Calculated properties

crystal & space group & functional & result \\
\hline
K2Ti4O9 & C2/m & G0W0 from r²SCAN & complexity factor of the electrons by G0W0 3; electron mass by G0W0, in the lightest direction 1.00 mₑ; assured complexity factor of the electrons by G0W0 2.6; assured density-of-states mass of the electrons by G0W0 4.95 mₑ \\
MgZnSi2P4 & I-4 & G0W0 from r²SCAN & complexity factor of the electrons by G0W0 1; electron mass by G0W0, in the lightest direction 0.32 mₑ; electron mass by G0W0, in the heaviest direction 0.64 mₑ; assured complexity factor of the electrons by G0W0 1; assured density-of-states mass of the electrons by G0W0 0.39 mₑ \\
magnesium cyanamide & #166 & G0W0 from r²SCAN & complexity factor of the electrons by G0W0 3; electron mass by G0W0, in the lightest direction 0.68 mₑ; electron mass by G0W0, in the heaviest direction 0.85 mₑ; assured complexity factor of the electrons by G0W0 1.4; assured density-of-states mass of the electrons by G0W0 0.71 mₑ \\
CdZnGe2P4 & I-4 & G0W0 from r²SCAN & complexity factor of the electrons by G0W0 2.5; electron mass by G0W0, in the lightest direction 0.25 mₑ; electron mass by G0W0, in the heaviest direction 0.28 mₑ; assured complexity factor of the electrons by G0W0 0.9; assured density-of-states mass of the electrons by G0W0 0.15 mₑ \\
Ag2ZnSiSe4 & I-4 & G0W0 from r²SCAN & complexity factor of the electrons by G0W0 1; electron mass by G0W0, in the lightest direction 0.15 mₑ; electron mass by G0W0, in the heaviest direction 0.15 mₑ; assured complexity factor of the electrons by G0W0 1; assured density-of-states mass of the electrons by G0W0 0.14 mₑ \\
Sr2Ti3O8 & Cmmm & G0W0 from r²SCAN & complexity factor of the electrons by G0W0 2.4; electron mass by G0W0, in the lightest direction 0.53 mₑ; electron mass by G0W0, in the heaviest direction 5.32 mₑ; assured complexity factor of the electrons by G0W0 2.2; assured density-of-states mass of the electrons by G0W0 1.45 mₑ \\
Ag$_3$AsSe$_4$ & #31 & G0W0 from r²SCAN & complexity factor of the electrons by G0W0 0.9; electron mass by G0W0, in the lightest direction 0.16 mₑ; electron mass by G0W0, in the heaviest direction 0.18 mₑ; assured complexity factor of the electrons by G0W0 0.9; assured density-of-states mass of the electrons by G0W0 0.16 mₑ \\
Ba$_2$ThZrO$_6$ & #12 & G0W0 from r²SCAN & complexity factor of the electrons by G0W0 1.2; electron mass by G0W0, in the lightest direction 0.42 mₑ; electron mass by G0W0, in the heaviest direction 1.58 mₑ; assured complexity factor of the electrons by G0W0 1.2; assured density-of-states mass of the electrons by G0W0 0.66 mₑ \\